CuAl2 (copper dialuminide) (I4/mmm, tetragonal) by MS-B86bl → density of states within about 0.2 eV of the Fermi energy 0.345 states/eV per atom, average v_F 11.59 10⁵ m/s
RuAg2Cu3 (P3m1, trigonal), (0001) in-plane biaxial strain of +1.2% by r2SCAN → density of states within about 0.2 eV of the Fermi energy 0.455 states/eV per atom, spin polarization P close to the Fermi level -8.17 %
Nb2Co (P-3m1, trigonal) by vdW-DF-C09 → density of states within about 0.2 eV of the Fermi energy 0.956 states/eV per atom, spin polarization P close to the Fermi level 28.78 %, maximum local spin moment 0.946 Bohr magnetons
Ta2Mn3Al (P4/mmm, tetragonal) by vdW-DF-C09 → density of states within about 0.2 eV of the Fermi energy 1.069 states/eV per atom, spin polarization P close to the Fermi level -72.40 %, maximum local spin moment 1.295 Bohr magnetons
BaCaMn4As4 (Pm, monoclinic) by r2SCAN → density of states within about 0.2 eV of the Fermi energy 0.519 states/eV per atom, maximum local spin moment 3.681 Bohr magnetons
HfMn2As2 (I4/mmm, tetragonal), (110) in-plane biaxial strain of -1% by MS1 → density of states within about 0.2 eV of the Fermi energy 0.676 states/eV per atom
Pd2MnGa (Fm-3m, cubic) by WC → density of states within about 0.2 eV of the Fermi energy 0.463 states/eV per atom, average v_F 6.867 10⁵ m/s, spin polarization P close to the Fermi level -18.65 %, maximum local spin moment 4.155 Bohr magnetons
TaMoCo5Cu (P4/mmm, tetragonal) by MGGAC → density of states within about 0.2 eV of the Fermi energy 0.370 states/eV per atom, spin polarization P close to the Fermi level 9.08 %, maximum local spin moment 1.231 Bohr magnetons
Cu3BiTe4 (C2/m) by PBEsol → density of states within about 0.2 eV of the Fermi energy 0.405 states/eV per atom
YFe2Sn2 (I4/mmm), on the lattice of YPd2Sn2 by r2SCAN → density of states within about 0.2 eV of the Fermi energy 0.715 states/eV per atom, spin polarization P close to the Fermi level -55.57 %, maximum local spin moment 2.916 Bohr magnetons
HfNbS4 (C2/m, monoclinic) by r²SCAN+D3(BJ) → density of states within about 0.2 eV of the Fermi energy 0.404 states/eV per atom
ZrWS3Se (Pm, monoclinic), +4.5% strain along [001], no Poisson relaxation by TM → density of states within about 0.2 eV of the Fermi energy 0.663 states/eV per atom
ScNi2Pt2Au (Imm2), +2.4% biaxial strain in the (001) plane by r²SCAN+rVV10 → density of states within about 0.2 eV of the Fermi energy 0.750 states/eV per atom, mean biaxial stress (tension positive) 6.273 GPa
Ru3PtNiAl5 (P4mm), +4.5% shear strain between [001] and [100] by WC → density of states within about 0.2 eV of the Fermi energy 0.429 states/eV per atom
TiPt3 (Pmmn, orthorhombic) by LDA → density of states within about 0.2 eV of the Fermi energy 0.442 states/eV per atom
FeRu4In5 (P4/mmm), at 7.5 GPa by MS-PBEl → density of states within about 0.2 eV of the Fermi energy 0.729 states/eV per atom, spin polarization P close to the Fermi level -14.54 %, maximum local spin moment 2.389 Bohr magnetons
MgTi3Fe4 (R-3m) by LDA → density of states within about 0.2 eV of the Fermi energy 1.012 states/eV per atom, spin polarization P close to the Fermi level -62.46 %, maximum local spin moment 0.618 Bohr magnetons
Ca2LiAuIn4 (Amm2, orthorhombic) by HSE06 → density of states within about 0.2 eV of the Fermi energy 0.269 states/eV per atom
FeB-type TiSi (Pnma), +2.25% shear strain between [001] and [010] by WC → density of states within about 0.2 eV of the Fermi energy 0.313 states/eV per atom
Co5Ni4 (I4/mmm, tetragonal), [001], [110] shear strain component = +2.25% by BEEF-vdW → density of states within about 0.2 eV of the Fermi energy 1.005 states/eV per atom, spin polarization P close to the Fermi level -71.18 %, maximum local spin moment 1.661 Bohr magnetons
CrB2 (chromium diboride) (R-3m, rhombohedral), (10-10) in-plane biaxial strain of +2.4% by r2SCAN → density of states within about 0.2 eV of the Fermi energy 0.396 states/eV per atom, E(ε) − E(0) 19.43 meV atom⁻¹, mean biaxial stress (tension positive) 16.03 GPa
PbSi3 (P-4m2, tetragonal) by r2SCAN → density of states within about 0.2 eV of the Fermi energy 0.041 states/eV per atom, Hill shear modulus 44.78 GPa, Hill Young's modulus E_H 110.6 GPa, C11 137.6 GPa, C12 24.52 GPa, C13 46.87 GPa
Sc4BSb2 (I4/mmm) by revTPSS → density of states within about 0.2 eV of the Fermi energy 0.691 states/eV per atom
Ti2NbMoC3 (Cm, monoclinic) by TM → density of states within about 0.2 eV of the Fermi energy 0.413 states/eV per atom
TaNb3As2P2 (C2, monoclinic), (001)-plane biaxial strain: +4.5%, cell clamped out of plane by PBEsol → density of states within about 0.2 eV of the Fermi energy 0.189 states/eV per atom, E(ε) − E(0) 84.89 meV atom⁻¹, mean biaxial stress (tension positive) 16.77 GPa
TiTa2Ge6 (C222, orthorhombic) by r2SCAN → density of states within about 0.2 eV of the Fermi energy 0.263 states/eV per atom
Ta2Ge (I4/mcm, tetragonal) by BEEF-vdW → density of states within about 0.2 eV of the Fermi energy 0.593 states/eV per atom
BaPdZn3 (Pm-3m) by HSE06 → density of states within about 0.2 eV of the Fermi energy 0.337 states/eV per atom
Rh7Sn3 (C2/m, monoclinic) by TASK → density of states within about 0.2 eV of the Fermi energy 0.589 states/eV per atom
Ni4CoAl5 (P4/mmm, tetragonal), using the Ni4AgAl5 cell parameters by LDA (VWN) → density of states within about 0.2 eV of the Fermi energy 0.496 states/eV per atom
PbCdTeSe (P4/mmm, tetragonal) by r2SCAN → density of states within about 0.2 eV of the Fermi energy 0.138 states/eV per atom
Ag3Cu3Sn2 (R3m) by PBEsol → density of states within about 0.2 eV of the Fermi energy 0.221 states/eV per atom